Simulation summary

Rh(cyclo[CCHCHCHCH])(CO)2 adsorbed on Al/Rh-terminated RhAl(110) by rev-vdW-DF2 → length of the C–O bond in the adsorbed state 1.18 Å